First-principles data

compound & space group & functional & result \\
\hline
Pd4Na8TeS7 & Cm, no. 8 & r2SCAN with spin-orbit coupling & r2SCAN spin splitting at the conduction band minimum 2 meV; valley splitting at the valence band maximum (r2SCAN) 0.000 meV \\
LuBiB15C11N15H26Te3 & P1, no. 1 & r2SCAN with spin-orbit coupling & r2SCAN spin splitting at the conduction band minimum 108 meV; linear-in-k spin-splitting parameter of the conduction band edge from r²SCAN 1.67 eV Å; Rashba character of the spin texture around the conduction band minimum in r²SCAN 100 %; r²SCAN single-axis weight of the spin polarisation at the bottom of the conduction band 53 %; r²SCAN-calculated overall uniaxial share of spin polarisation at the conduction band edge 53 %; valley splitting at the valence band maximum (r2SCAN) 0.000 meV \\
Pb3BiAuS5 & Cm & r2SCAN with spin-orbit coupling & r2SCAN spin splitting at the conduction band minimum 242 meV; Rashba character of the spin texture around the conduction band minimum in r²SCAN 51 %; r²SCAN single-axis weight of the spin polarisation at the bottom of the conduction band 100 %; r²SCAN-calculated overall uniaxial share of spin polarisation at the conduction band edge 92 %; valley splitting at the valence band maximum (r2SCAN) 0.000 meV \\
BiCdSrCs2As & Pmc21, no. 26 & r2SCAN with spin-orbit coupling & r2SCAN spin splitting at the conduction band minimum 86 meV; linear-in-k spin-splitting parameter of the conduction band edge from r²SCAN 2.36 eV Å; Rashba character of the spin texture around the conduction band minimum in r²SCAN 69 %; r²SCAN single-axis weight of the spin polarisation at the bottom of the conduction band 96 %; r²SCAN-calculated overall uniaxial share of spin polarisation at the conduction band edge 95 %; valley splitting at the valence band maximum (r2SCAN) 0.000 meV \\